We ran r2SCAN+rVV10 on monoclinic Cs3Ce2PuTe6 (space group C2/m) and found that its site-projected magnetic moment of Ce is 1.04 μ_B and its site-projected magnetic moment of Pu is 4.97 μ_B. When Ca5Zn2Ga (space group I4/mcm) is calculated with r2SCAN meta-GGA, the site-projected magnetic moment of Ga is -0.09 μ_B. We ran r2SCAN+rVV10 on monoclinic HgPuCl6 (space group C2/m) and found that its site-projected magnetic moment of Pu is 3.86 μ_B. When orthorhombic Sc5Sb2As2 (space group Cmce) is calculated with r2SCAN meta-GGA, the site-projected magnetic moment of Sb is -0.04 μ_B and the site-projected magnetic moment of As is -0.04 μ_B. When triclinic Y6CoI10 (space group P-1) is calculated with r2SCAN+rVV10, the site-projected magnetic moment of Co is -0.50 μ_B. We ran r2SCAN+rVV10 on orthorhombic Pb2US4 (space group Pbam) and found that its site-projected magnetic moment of U is 1.91 μ_B. When trigonal Sc6Sn2O (space group P-3m1) is calculated with r2SCAN meta-GGA, the site-projected magnetic moment of Sc is 0.36 μ_B and the site-projected magnetic moment of Sn is -0.10 μ_B. We ran r2SCAN meta-GGA on rhombohedral La3Ni7Rh2 (space group R-3m) and found that its site-projected magnetic moment of Rh is 0.44 μ_B. When orthorhombic FeNi14Zn (space group Amm2) is calculated with r2SCAN meta-GGA, the site-projected magnetic moment of Fe is 3.07 μ_B and the site-projected magnetic moment of Zn is -0.04 μ_B. When tetragonal Ni9Pd2Pt (space group P4/mmm) is calculated with r2SCAN meta-GGA, the site-projected magnetic moment of Pd is 0.30 μ_B and the site-projected magnetic moment of Pt is 0.38 μ_B. We ran r2SCAN meta-GGA on V4Mn2Al3C3 (space group C2/c) and found that its site-projected magnetic moment of Mn is 2.60 μ_B. We ran r2SCAN meta-GGA on tetragonal TiNi4Pt3 (space group I4/mmm) and found that its site-projected magnetic moment of Ti is -0.14 μ_B and its site-projected magnetic moment of Ni is 0.22 μ_B.